Task: estimate the DFT (r2SCAN) result for BaSrAg3 (Cmcm).
Answer: resistivity times mean free path along worst axis 30.2 ×10⁻¹⁶ Ω m²

Q: What does DFT (r2SCAN) give for lanthanum iridium germanide (La4IrGe) (No. 11)?
A: The resistivity times mean free path along worst axis is 35.6 ×10⁻¹⁶ Ω m² and the spin polarisation of current is -2 %.

Task: estimate the DFT (r2SCAN) result for niobium vanadium tin carbide (NbV3Sn2C2) (No. 156).
Answer: resistivity times mean free path along worst axis 42.0 ×10⁻¹⁶ Ω m²

Q: What does DFT (r2SCAN) give for YMg14Al (Amm2)?
A: The resistivity times mean free path along worst axis is 28.3 ×10⁻¹⁶ Ω m².

Q: What does DFT (r2SCAN) give for Mg5Pd2Zn (Pbam)?
A: The resistivity times mean free path along worst axis is 14.0 ×10⁻¹⁶ Ω m².

Q: What does DFT (r2SCAN) give for lanthanum magnesium tin nitride (La2MgSnN) (No. 123)?
A: The resistivity times mean free path along worst axis is 21.3 ×10⁻¹⁶ Ω m².

Q: What does DFT (r2SCAN) give for strontium gold germanide (SrAu2Ge) (No. 63)?
A: The resistivity times mean free path along worst axis is 41.4 ×10⁻¹⁶ Ω m².

Task: estimate the DFT (r2SCAN) result for Mg5Pt4Sn (P4/mmm).
Answer: resistivity times mean free path along worst axis 15.7 ×10⁻¹⁶ Ω m²

Q: What does DFT (r2SCAN) give for Mn4Zn5Ga2 (P2/m)?
A: The resistivity times mean free path along worst axis is 28.0 ×10⁻¹⁶ Ω m².

Q: What does DFT (r2SCAN) give for intermetallic La4Ag3 (No. 139)?
A: The resistivity times mean free path along worst axis is 33.0 ×10⁻¹⁶ Ω m² and the spin polarisation of current is -7 %.

Task: estimate the DFT (r2SCAN) result for intermetallic Ca2YMg5 (No. 139).
Answer: resistivity times mean free path along worst axis 16.4 ×10⁻¹⁶ Ω m²

Task: estimate the DFT (r2SCAN) result for barium copper arsenide (BaCu5As3) (No. 63).
Answer: resistivity times mean free path along worst axis 43.4 ×10⁻¹⁶ Ω m²

Task: estimate the DFT (r2SCAN) result for Ba2CuIO6 (I4/mmm).
Answer: resistivity times mean free path along worst axis 92.2 ×10⁻¹⁶ Ω m² and spin polarisation of current 2 %

Q: What does DFT (r2SCAN) give for intermetallic Zn4GaAl (No. 47)?
A: The resistivity times mean free path along worst axis is 7.65 ×10⁻¹⁶ Ω m².

Q: What does DFT (r2SCAN) give for lanthanum iridium germanide (La2IrGe3) (No. 191)?
A: The resistivity times mean free path along worst axis is 27.1 ×10⁻¹⁶ Ω m².

Task: estimate the DFT (r2SCAN) result for yttrium copper sulfide (Y3CuS2) (No. 71).
Answer: resistivity times mean free path along worst axis 30.3 ×10⁻¹⁶ Ω m² and spin polarisation of current 7 %

Task: estimate the DFT (r2SCAN) result for intermetallic Sc2NiZn (No. 123).
Answer: resistivity times mean free path along worst axis 11.0 ×10⁻¹⁶ Ω m²

Q: What does DFT (r2SCAN) give for intermetallic ScIr2Ga3 (No. 63)?
A: The resistivity times mean free path along worst axis is 19.9 ×10⁻¹⁶ Ω m².

Q: What does DFT (r2SCAN) give for intermetallic TiRhPt4 (No. 12)?
A: The resistivity times mean free path along worst axis is 12.2 ×10⁻¹⁶ Ω m².

Task: estimate the DFT (r2SCAN) result for La12In3Sn (P4/mmm).
Answer: resistivity times mean free path along worst axis 19.9 ×10⁻¹⁶ Ω m² and spin polarisation of current -7 %

Task: estimate the DFT (r2SCAN) result for Mo3AlB4 (Pmmm).
Answer: resistivity times mean free path along worst axis 28.7 ×10⁻¹⁶ Ω m²

Q: What does DFT (r2SCAN) give for intermetallic YZrAu6 (No. 25)?
A: The resistivity times mean free path along worst axis is 23.1 ×10⁻¹⁶ Ω m².

Q: What does DFT (r2SCAN) give for intermetallic Ba8IrPt2 (No. 12)?
A: The resistivity times mean free path along worst axis is 47.6 ×10⁻¹⁶ Ω m².

Task: estimate the DFT (r2SCAN) result for intermetallic Ca2LaZn4 (No. 71).
Answer: resistivity times mean free path along worst axis 34.2 ×10⁻¹⁶ Ω m²